First-principles data

At the HISS level, a defect of charge +2 consisting of holes self-trapped as a peroxide in non-crystalline In₂O₃ (in a few-Å radius around an O site at the VB edge, original nearest neighbors In 2.06 Å, In 2.15 Å, In 2.17 Å) (remark: a learned potential made the glass; not checked against measurements, and a related check on crystals missed; a single hole may be bound too weakly; one site in one model) shows an effective Hubbard correlation energy U of the defect of -0.63 eV. According to PBEsol ΔSCF on r²SCAN+rVV10 geometries, a C atom (in C2H6AlO3; bonded to 3 H and O) of the adsorbed product of the step O-AlMe2* + O3 → O-AlMe(OOOMe)* (earlier: AlMe3 monomer binds at O-H and loses Me as CH4) on hydroxylated α-Al2O3(0001), with 15.3 bridging OH per nm² (coverage 0.73 per nm²) (remark: its lab check passed, but had no case like this; the product may have lower forms) has a C 1s BE (vs. E_vac of the adsorbate-free surface, one-point calibration to experiment) of 290.66 eV. At the B2GP-PLYP-D3(BJ)//ωB97X-D3(BJ) level, the gas-phase ion-pair formation e⁻ + TiCl3(OSiMe3) → TiCl3⁻ + OSiMe3⁺ (rearranged) + e⁻ (remark: not checked against measurements) shows a thermochemical threshold at 0 K of 9.01 eV. According to r2SCAN, H_i near the SiO₂/4H-SiC interface on the polar c-plane faces (0.6 Å into the amorphous SiO2 from interface 1, the Si face, (0001), of 4H-SiC against SiO2, bonded to 1 Si at charge +1, bonded to 1 Si at charge -1, Fermi level at the VBM of 4H-SiC, against H2 molecules) (remark: one site in one model; not checked against measurements) has a formation energy, charge state +1 of -1.02 eV, a formation energy, charge state 0 of -0.17 eV and a formation energy, charge state -1 of 1.70 eV.